Simulation summary

Y₆Ni₂Cu in No. 71 by r2SCAN+rVV10 → density ρ 5.52 g/cm^3, formation energy with respect to competing phases 31 meV atom⁻¹, cohesive energy of the solid 4.64 eV per atom, DOS(E_F) 0.85 per eV per atom
ScRhSb in Pnma by r2SCAN meta-GGA → density ρ 7.76 g/cm^3, formation energy with respect to competing phases 62 meV atom⁻¹, cohesive energy of the solid 4.97 eV per atom, DOS(E_F) 0.43 per eV per atom
Ca₇MgZn₈O₁₆ in No. 8 by r2SCANh → density ρ 4.84 g/cm^3, formation energy with respect to competing phases 74 meV atom⁻¹
CsCl-type YTl, no spin by r2SCAN meta-GGA → density ρ 9.00 g/cm^3, cohesive energy of the solid 3.56 eV per atom, DOS(E_F) 0.693 per eV per atom
CaCu₂Si₂ in No. 139 by r2SCAN+rVV10 → density ρ 4.66 g/cm^3, cohesive energy of the solid 4.46 eV per atom, DOS(E_F) 0.289 per eV per atom
RuIn₂ in No. 225 by r2SCAN meta-GGA → density ρ 8.68 g/cm^3, formation energy with respect to competing phases 248 meV atom⁻¹, cohesive energy of the solid 3.67 eV per atom, DOS(E_F) 0.51 per eV per atom
Pt₁₁HfS₂₄ in No. 148 by rev-vdW-DF2 → density ρ 7.50 g/cm^3, formation energy with respect to competing phases 24 meV atom⁻¹
Hg₂CdTe₂S in No. 36 by r2SCAN+rVV10 → density ρ 7.10 g/cm^3, formation energy with respect to competing phases 56 meV atom⁻¹, cohesive energy of the solid 2.13 eV per atom
Sc8Ti9SnB36 in R-3m by r2SCAN meta-GGA → density ρ 4.29 g/cm^3, formation energy with respect to competing phases 48 meV atom⁻¹, cohesive energy of the solid 6.48 eV per atom, DOS(E_F) 0.25 per eV per atom
Na₂CuTaSe₄ in No. 15 by r2SCAN meta-GGA → density ρ 4.66 g/cm^3, formation energy with respect to competing phases 31 meV atom⁻¹, cohesive energy of the solid 3.98 eV per atom
Sc₃ZrN₄ in No. 65 by r2SCAN meta-GGA → density ρ 5.08 g/cm^3, formation energy with respect to competing phases -1 meV atom⁻¹, cohesive energy of the solid 6.78 eV per atom, DOS(E_F) 0.15 per eV per atom
CsAgSn₃ in No. 107 by r2SCAN meta-GGA → density ρ 6.43 g/cm^3, formation energy with respect to competing phases 73 meV atom⁻¹, cohesive energy of the solid 2.81 eV per atom, DOS(E_F) 0.46 per eV per atom
ThCr₂Si₂C in No. 123 by r2SCAN+rVV10 → density ρ 7.78 g/cm^3, formation energy with respect to competing phases 6 meV atom⁻¹, cohesive energy of the solid 5.67 eV per atom, DOS(E_F) 0.56 per eV per atom
Ti₂InN in No. 194 by r2SCAN+rVV10 → density ρ 6.58 g/cm^3, formation energy with respect to competing phases -54 meV atom⁻¹, cohesive energy of the solid 5.58 eV per atom, DOS(E_F) 0.53 per eV per atom; vs experiment: density = 6.54 g/cm³ (theoretical density from lattice parameters)
Ag₈GaAl₂ in No. 11 by r2SCAN meta-GGA → density ρ 8.91 g/cm^3, formation energy with respect to competing phases 35 meV atom⁻¹, cohesive energy of the solid 3.02 eV per atom, DOS(E_F) 0.26 per eV per atom
CuAu-ordered InGaSb₂ by r2SCAN+rVV10 → density ρ 5.63 g/cm^3, formation energy with respect to competing phases 18 meV atom⁻¹, cohesive energy of the solid 2.99 eV per atom
Ag₂MgGeO₄ in No. 82 by r2SCAN meta-GGA → density ρ 5.70 g/cm^3, formation energy with respect to competing phases 42 meV atom⁻¹, cohesive energy of the solid 4.32 eV per atom
chalcopyrite cadmium silicon diarsenide by r2SCAN meta-GGA → density ρ 5.04 g/cm^3, formation energy with respect to competing phases -48 meV atom⁻¹; vs experiment: density = 5.12 g/cm³ (chalcopyrite, from lattice constants)
NaGaSe2 in Pna21 by r2SCAN meta-GGA → density ρ 3.90 g/cm^3, formation energy with respect to competing phases 13 meV atom⁻¹, cohesive energy of the solid 3.25 eV per atom
SrCaGe in No. 62 by r2SCAN meta-GGA → density ρ 3.63 g/cm^3, formation energy with respect to competing phases -32 meV atom⁻¹, cohesive energy of the solid 3.31 eV per atom
HfTi₆Mn₂ in No. 12 by r2SCAN meta-GGA → density ρ 6.64 g/cm^3, formation energy with respect to competing phases 18 meV atom⁻¹, cohesive energy of the solid 4.59 eV per atom, DOS(E_F) 0.86 per eV per atom
Y16C7PS8 in P-1 by HSE06 hybrid DFT → density ρ 4.83 g/cm^3, formation energy with respect to competing phases 3 meV atom⁻¹
Ir₂MnSi in No. 139 by r2SCAN meta-GGA → density ρ 14.52 g/cm^3, formation energy with respect to competing phases 79 meV atom⁻¹, cohesive energy of the solid 6.08 eV per atom, DOS(E_F) 0.28 per eV per atom
SrPd₂Bi₂ in No. 11 by r2SCAN+rVV10 → density ρ 9.50 g/cm^3, formation energy with respect to competing phases -15 meV atom⁻¹, cohesive energy of the solid 3.82 eV per atom, DOS(E_F) 0.41 per eV per atom